DFT (PBEsol) run on Ta2InSe2S2 in Imm2, (100) surface, 5.1 Å film finished: density of states within about 0.2 eV of the Fermi energy = 0.372 states/eV per atom